Calculated properties

an isolated neutral Ta–W atom pair (lowest electronic state found, relative to the separated-atom limit) was studied in scalar-relativistic PBE0 (remark: not checked against measurements; lacks spin-orbit coupling, which matters here), where its interaction energy (1.8 Å apart) equals -0.702 eV and its interaction energy (2 Å apart) equals -3.024 eV.
Within rev-vdW-DF2, the elementary step NC(O)O* + * → NCO* + O* on Cu(111) (remark: this method missed its lab check) is found to have an activation barrier from the adsorbed reactant of 0.26 eV.
Within RPBE//rev-vdW-DF2, the reaction SiCl3F* → SiCl3* + F* on Si-terminated MnP-type RhSi(011) (axes b < a < c) (remark: not checked against measurements) is found to have a reaction energy (each species adsorbed separately) of -0.74 eV.
the a fault with a vector of about [0.25 -0.5 0.25], which began as the Al-rich antiphase boundary on (1 0 1) with displacement vector 1/2[1 -1 0] in L12 Al3Lu was studied in r2SCAN + Landauer transport (remark: this method missed its lab check on pure metals' clean boundaries; it slid to another displacement vector as it relaxed), where its specific resistance equals 0.778 fΩ m², its mean electron reflection probability equals 30.7 % and its Landauer conductance per area equals 0.3947 ×10¹⁵ S/m².
Within r2SCAN, an In atom (bonded to 6 O; 3.77 Å from the defect) at interstitial H (charge +1; as a hydroxyl; nearest metals Ga at 2.3 Å, Zn at 2.4 Å, Ga at 2.7 Å, Zn at 2.9 Å and Ga at 3.6 Å) in amorphous phase of In-Ga-Zn-O with 1:1:2 cation stoichiometry (remark: such values missed their lab check, which had only other elements; a learned potential made the glass) is found to have a quadrupole coupling C_Q of ¹¹⁵In of -167 MHz and a field-gradient asymmetry η of 0.70.
An O atom (bonded to 1 In and 3 Ga; 3.41 Å from the defect) at an O vacancy holding one H (charge -1; as H on metal; the missing O was bonded to 1 In, 1 Ga and 2 Zn; nearest metals Zn at 1.7 Å, Ga at 2.0 Å, Zn at 2.3 Å, In at 2.5 Å and Zn at 3.2 Å) in amorphous InGaZnO4 of low density (4.75 g/cm³) was studied in r2SCAN (remark: such values missed their lab check; a learned potential made the glass; it may ionize in a larger cell; metals trap two of the electrons, and in HSE06 such forms are almost never as stable as charge +1; the sign means little, as η is near 1), where its quadrupole coupling C_Q of ¹⁷O equals 3.21 MHz and its field-gradient asymmetry η equals 0.91.
H_{i}-C_{O} in cubic indium oxide (most stable geometry for each charge state) was studied in HSE06 (remark: not checked against measurements), where its transition level above valence band (+1/-1) equals 2.46 eV, its pressure coefficient of the transition level's height above the valence band (+1/-1) equals -4 meV/GPa and its pressure coefficient of the transition level's depth below the conduction band (+1/-1) equals 41 meV/GPa.
a β-Mo2N(001) slab with a layer of Br adatoms on its Mo/N-terminated surface (slab area 1.08 × 10⁻¹⁴ cm² per cell) was studied in rev-vdW-DF2, where its work function (8.3 per nm²) equals 5.63 eV, its mean Bader charge per adsorbate (8.3 per nm²) equals -0.39 e, its work function (9.3 per nm²) equals 5.61 eV, its mean Bader charge per adsorbate (9.3 per nm²) equals -0.37 e, its work function (11.1 per nm²) equals 5.13 eV and its mean Bader charge per adsorbate (11.1 per nm²) equals -0.30 e.
Mg on Si's site next to a vacancy of O in alpha-quartz SiO2 (P3221) (charge -1, spin 1/2, about C1 symmetry, nucleus: O with 1 Si at 1.56 Å and 1 Mg at 1.85 Å, 3.99 Å from the atom with the most spin) was studied in HSE06, where its net p spin on the atom (in its PAW sphere) equals 0.006 electrons.
TiCp(OMe)3 adsorbed on hydroxylated α-Al2O3(0001), with 15.3 bridging OH per nm² (molecular adsorption, coverage 0.73 nm⁻²) was studied in HSE06-D3//r2SCAN+rVV10 (remark: not checked against measurements), where its adsorption energy (negative if bound) equals -1.14 eV.
gaseous RuO(OH)⁻ (singlet, anion of: hydroxooxoruthenium) was studied in ωB97X-D3(BJ) (remark: a ground state's spin is unsure), where its zero-point energy equals 0.391 eV.
an isolated neutral N–Br atom pair (spin-polarized (unrestricted), lowest state found) was studied in scalar-relativistic r2SCAN, where its net number of unpaired spins (1 Å apart) equals 2, its net number of unpaired spins (1.1 Å apart) equals 2, its net number of unpaired spins (1.2 Å apart) equals 2, its net number of unpaired spins (1.3 Å apart) equals 2, its net number of unpaired spins (1.4 Å apart) equals 2 and its net number of unpaired spins (1.5 Å apart) equals 2.
Within RPBE-D3//r2SCAN+rVV10, acetylacetone (enol) adsorbed on bare rutile SnO2(110) (molecular adsorption, coverage 0.78 nm⁻²) (remark: depends on the slab's thickness; at best metastable, as a reacted form is lower in r2SCAN+rVV10) is found to have an adsorption energy (negative if bound) of -1.45 eV.
Within r2SCAN-D4//PBE0-D3(BJ), the gas-phase reaction Al(OAc)3 → Al(OAc)2 + OAc (remark: not checked against measurements) is found to have a bond dissociation enthalpy at 298 K of 544.4 kJ/mol.
octafluorocyclobutane adsorbed on bare θ-TaN(0001), ending in Ta (molecular adsorption, coverage 1.12 nm⁻²) was studied in rev-vdW-DF2 (remark: the same calculation in r2SCAN+rVV10 missed its lab check; the surface is metastable, as it has a lower form; at best metastable, as a reacted form is lower in r2SCAN+rVV10), where its adsorption energy (negative if bound) equals -0.26 eV.
Zn-doped rutile TiO2 with 2 Zn replacing Ti and 2 O vacancies per 8 formula units (lowest-energy config. found, stress = 0, SG P1, ideal rutile axes, a ≤ b) was studied in LDA (remark: not checked against measurements; the rutile cell is probably only metastable), where its lattice constant a equals 4.550 Å, its lattice constant b equals 4.603 Å, its lattice constant c equals 2.984 Å, its volume per formula unit equals 31.24 Å³ and its largest deviation of a cell angle from 90° equals 1.2 degrees.
the gas-phase dissociative ionization e⁻ + SiFI → SiF + I⁺ + 2 e⁻ was studied in B2GP-PLYP-D3(BJ)//ωB97X-D3(BJ) (remark: not checked against measurements), where its thermochemical threshold energy at 0 K equals 13.33 eV.
Within r2SCAN-D4/SMD//B3LYP-D4 with no outer waters, the aqueous equilibrium [Cu(H2O)6]²⁺ + C7H5N2⁻ ⇌ [Cu(C7H6N2)(OH)(H2O)4]⁺ + H2O (ligand, in any protonation state: benzimidazole) (remark: the same calculation in ωB97M-V/SMD missed its lab check; the method's mean absolute error on like measurements is 8.8 log units) is found to have a log10 of the binding constant at 25 °C of 16.4.
The point defect W_{i} in gallium nitride (spin-polarized, total moment 1 μB at charge state +3 and 2 μB at charge state +2, not the lowest-energy structure but a metastable one at charge state +2) was studied in HISS, where its mass-weighted displacement ΔQ between the charge states (+3/+2) equals 4.68 amu^½ Å and its largest displacement of an atom between the charge states (+3/+2) equals 0.28 Å.
Within rev-vdW-DF2, the reaction Ir(CH2CHCH)* → Ir* + CH2CHCH* on Ir(111) (remark: this method puts whole depositions too far uphill) is found to have a reaction energy (each species adsorbed separately) of 0.17 eV.
InGaZnO4 in the R3m structure with 11.1% Ge occupancy of the Zn positions (dopant density 1.4×10²¹ cm⁻³) (periodically doped crystal, Ga and Zn segregated by layer, neutral dopants, cell held at the pristine r2SCAN size and shape, no spin-orbit interaction) was studied in TASK on r2SCAN geometries (remark: not checked against measurements), where its number of free electrons per dopant equals 2.
Within transition-state theory on r2SCAN-D4//PBE0-D3(BJ) with Lindemann falloff, the gas-phase reaction Al(CH3O)Cl2 → AlHCl2 + HCHO (remark: the same calculation in ωB97M-V missed its lab check on main-group rates; the saddle lies below the separated products) is found to have a log10 of the rate constant in s⁻¹ (300 °C, in 100 Pa of N2) of -3.7.
Within CCSD(T)//ωB97X-D3(BJ), the gas-phase reaction HF + Si(NH2)3 → H + SiF(NH2)3 (second reactant: a molecular model of a K centre, which is a threefold Si with an unpaired electron; surface modeled: silicon nitride) (remark: not checked against measurements) is found to have a reaction enthalpy at 298 K of -124.6 kJ/mol.
Within optB88-vdW//rev-vdW-DF2, *CH3NC → *CH2NC + *H on the Al/Rh-terminated RhAl(110) facet (remark: the same calculation in rev-vdW-DF2 missed its lab check; the barrier may be too low, as DFT didn't follow the whole path) is found to have an activation barrier from the adsorbed reactant of 1.44 eV.
Al_Ti at the (011) twin boundary in C54 TiSi2 (1.13 nm² of boundary area per solute atom, cell axes in order of increasing length a, b, c) was studied in r2SCAN (remark: not checked against measurements; the fracture surfaces are metastable), where its Rice-Wang change in the work of separation per solute atom (negative if embrittling) (solute left where the cleavage finds it) equals -1.95 eV, its change in the work of separation per area (solute left where the cleavage finds it) equals -0.28 J/m² and its free-surface segregation energy from a substitutional site in bulk TiSi2 (negative if bound) (solute left where the cleavage finds it) equals -2.47 eV.
Within r2SCAN, heavily W-doped In2O3 (Ia-3) with 3.12% substitution on the In sublattice (9.5×10²⁰ cm⁻³) (periodic neutral impurity centers of point group 2, first coordination shell of 6 O, pristine r2SCAN lattice vectors, non-SOC calculation) (remark: the same calculation in HSE06 missed its lab check; another form is close in energy, and other methods may prefer it) is found to have a calculated change in the band gap on doping (between the host-like band edges) of 0.062 eV.
The point defect B_{i} in beta-silicon carbide (defects of charge +1 at 1 × 10²⁰ cm⁻³, no scattering by free electrons or holes) was studied in r2SCAN + T-matrix and Boltzmann transport (remark: this method missed its lab check on dopants that give free carriers; the defect's scattering is probably a little low; may not be converged in the phonon mesh), where its reduction of the lattice thermal conductivity at 300 K equals 40 % and its added thermal resistivity at 300 K equals 1.3 m K/kW.
Within PBEsol, layered hexagonal (held flat) ZnO with Ca on 50% of the cation sites (stress-free, one quasi-random Zn24Ca24O48 cell) (remark: not checked against measurements) is found to have a lattice constant a of 3.670 Å and a lattice constant c of 4.658 Å.
Within rev-vdW-DF2, the SiH2Br2 adsorbate on W(110) (remark: this method missed its lab check; some starts fell apart, so it may be short-lived) is found to have an adsorption energy (negative if bound) of -2.88 eV and a formation energy (against HBr(g), SiH4(g) and H2(g)) of -4.40 eV.
The reaction Si-C + H2O → Si-OH + H-C of one molecule with one Si-C bond in CH2-bridged OSG (SiCOH) with CH2 at 25% of the bridging sites (modeled as Si32C16O48H32) (single site chosen for a low-energy transition state: bond length 1.84 Å, Si under attack with 2 O and 2 C neighbors, departing C with 2 H and 2 Si neighbors and angles to the bond of 105°, 113° and 122°) was studied in r2SCAN+rVV10 (remark: this method missed its lab check on reaction energies; the glass is a bond-switching model), where its reaction energy (from the free gas and the empty glass, negative if favourable) equals -0.64 eV.
vacancy-compensated Zr-doped rocksalt AlN (Zr on 6.25% and vacancies on 2.08% of all cation sites) (unstressed, disorder represented by a single Al44Zr3N48 quasirandom cell) was studied in r2SCAN+rVV10 (remark: this method missed its lab check), where its energy relative to the wurtzite phase equals 249.1 meV per formula unit.
Within PBEsol, Be-doped rock-salt MgO (4 Be replacing Mg in 16 formula units) ((111) thin film with -2% in-plane biaxial strain, single quasirandom configuration, P1 space group) (remark: not checked against measurements; for one orientation of the dopants) is found to have a strain energy relative to the stress-free cell of 13.2 meV per formula unit and a mean in-plane stress (positive if tensile) of -5.1 GPa.